Computed values

Crystal	Space group	Case	Theory	Remark	Result
bare TiN(100) surface	-	reaction RuCp2 → C10H9Ru* + H* (by C-H scission, on the surface's metal atoms; RuCp2 = bis(cyclopentadienyl)ruthenium) at a full inhibitor layer of aniline (bound by aniline → C6H6N* + ½ H2; 4.5 per nm²), 1.78 nm² cell	optB88-vdW//r2SCAN+rVV10	not checked against measurements; from a constrained structure, not a true saddle; its electronic state is in doubt	transition-state energy relative to the adsorbed state 3.82 eV
polar orthorhombic (Pca21) HfO2 with Ca on 3.12% of the cation sites and compensating vacancies on 1.56% of the O sites	-	clamped to the polar phase's (001) plane at -2% biaxial strain, in its own lowest orientation, one quasi-random Hf31CaO63 cell	HSE06 on r2SCAN+rVV10 geometries	not checked against measurements	highest occupied level relative to that of the polar Pca2_1 film, aligned at the anions -0.06 eV; anion-aligned conduction band edge, with the polar Pca21 film's conduction band edge as zero -0.04 eV
product complex of the gas-phase ligand exchange Co(acac)2 + AlH3 → CoH(acac) + AlH2(acac)	-	quartet; acac: acetylacetonate	ωB97X-D3(BJ)	-	O-Al MBO (additional reactant–reactant bond) 0.37; overall charge on the first reactant's atoms by Hirshfeld (stockholder) partitioning 0.11 e; Nα − Nβ on the first reactant fragment 2.85
first transition state for Ga–P bond cleavage in GaCl2(H2O)-PH2 (GaP cluster model) by HBr in water	-	3 further explicit waters, etchant at 1 mol/L, its parts already together, a path on which the metal first binds the new group; at this point: H transfer	B3LYP-D4/C-PCM	-	Ga(central)–P(leaving) bond length 2.348 Å; imaginary frequency (absolute value) 1092 1/cm
Al	Fm-3m	cleavage through a sheet of Rh on Al sites in the (111) plane, 3.63 Rh per nm² or 1 per 4 primitive cells of the plane, neutral cell, cut between atomic planes 2.30 Å apart	DFT (r2SCAN)	-	rigid-body separation energy E_sep at a crack opening of 2.2 Å 1.889 J/m2; decohesion energy for complete rigid separation 2.105 J/m2
interstitial H near the a-HfO2/a-InGaZnO4 interface	-	1.9 Å into the amorphous InGaZnO4 from interface 1, bonded to 1 O at charge +1, bonded to 1 O at charge -1	hybrid DFT (HSE06)	one site in one model; the H stays a proton, with its electrons on the stack's own atoms; a charge may be bound only by the small cell; this method missed its lab check	Fermi-contact term A_iso for In-115, atom of highest spin density, q = 0 3866.8 MHz
RhCp(CO)2 adsorbed on Rh(111)	-	-	RPBE//rev-vdW-DF2	the same calculation in rev-vdW-DF2 missed its lab check	adsorption energy E_ads (negative = bound) -1.42 eV; reaction energy to form it from solid rhodium and gaseous CH4, H2O and H2 9.17 eV
amorphous Si3N4 with 4.3 NH2 and 4.3 NH per nm²	-	reaction Ru(PhEt)(Et-chd) → Ru(PhEt)* + Et-chd (Ru(PhEt)(Et-chd) = (1-ethyl-1,4-cyclohexadiene)(ethylbenzene)ruthenium) at a full inhibitor layer of acetic acid (bound by AcOH + NH2* → C2H3O2* + NH3; 4.3 per nm²), less one molecule per cell,, 1.16 nm² cell	HSE06-D3(BJ)//r2SCAN+rVV10	not checked against measurements; its edge-sharing tetrahedra may be unusually reactive; one patch of a glass that a learned potential made; the separated products may be too high; the slab has a lower form	reaction energy from the separated reactants to the separated products 1.82 eV
Zr-doped wurtzite Al0.75Sc0.25N with Zr on 6.25% of cation sites and charge-compensating vacancies on 2.08% of cation sites	-	(0001) film at 0% biaxial strain, one quasi-random Al32Sc12Zr3N48 cell, single domain	DFT (r2SCAN)	not checked against measurements	elastic stiffness coefficient c11 (Voigt notation) 302 GPa; elastic stiffness coefficient c12 (Voigt notation) 150 GPa; elastic stiffness coefficient c13 (Voigt notation) 124 GPa; elastic stiffness coefficient c33 (Voigt notation) 219 GPa; elastic stiffness coefficient c44 (Voigt notation) 106 GPa
amorphous In2O3 (a-In2O3)	-	O atom (bonded to 4 In; 3.82 Å from the defect) at interstitial H (charge +1; as a hydroxyl; nearest metals In at 2.9 Å, In at 2.9 Å, In at 2.9 Å, In at 3.1 Å and In at 3.1 Å)	LAK on r2SCAN geometries	such values missed their lab check; a learned potential made the glass	nuclear quadrupole coupling constant C_Q of ¹⁷O -2.13 MHz
ethylenediamine-mediated hydrolysis of the organosilicate low-k model compound SiF3–CH3 at its Si–C bond in aqueous medium	-	3 further explicit waters, etchant at 1 mol/L, associative path	LC-ωPBE-D3(BJ)/SMD//B3LYP-D4	this method missed its lab check; in ωB97M-V/SMD it lies below a neighboring minimum, so is no barrier from that side	G(TS1) − G(separated reactants) for Si–O bond formation with H transfer at 25 °C 34.7 kJ/mol
interstitial H in a stack of orthorhombic Hf0.5Zr0.5O2 between W(001) electrodes	-	8.1 Å from the electrode's outer plane at interface 1, in the orthorhombic Hf0.5Zr0.5O2, 7.5×10¹³ per cm²	DFT (r2SCAN)	one site in one model; only one void was searched; not checked against measurements	ΔEf at the gate-electrode Fermi level, H2 molecules as reference 0.63 eV
reaction CH3C(C)CH3* + O* → CH3C(C)CH2* + OH* on the Ru(0001) surface	-	-	optB88-vdW//rev-vdW-DF2	not checked against measurements	energy change of the surface reaction, each species adsorbed on its own 0.58 eV
gaseous TiF2(NMe2)	-	name: (dimethylamido)difluorotitanium	ωB97X-D3(BJ)	-	Hirshfeld partial charge on titanium 0.63 e; per-atom F Hirshfeld charge -0.28 e; Hirshfeld charge of the dimethylamido group -0.07 e; spin population (Hirshfeld) of the titanium atom 1.00; Hirshfeld spin density on each fluorine atom 0.00; dimethylamido ligand spin population from Hirshfeld analysis -0.01
loss of Cl⁻ from SbCl4 on gas-phase electron attachment to leave neutral SbCl3	-	-	CCSD(T)//ωB97X-D3(BJ)	not checked against measurements	thermochemical reaction threshold ΔE(0 K) -2.69 eV
Au	-	diffusion of the Ru_Au-V_Au complex, path: the lowest for long-range travel	DFT (PBEsol)	a rival form or path lies close; this method missed its lab check	activation volume for migration (positive when the barrier increases with pressure) 4.5 Å³; strain derivative of the migration barrier for biaxial strain in the (111) plane (tensile positive), minimum over orientations -37 meV/%; rate of change of the diffusion barrier with equibiaxial tensile strain in the (111) plane, highest value over orientations -24 meV/%; min. dE_m/dε over orientations (uniaxial stress ∥ [100], tensile ε > 0) -70 meV/%; highest change in migration barrier per unit tensile strain over all orientations, uniaxial stress along [100] 30 meV/%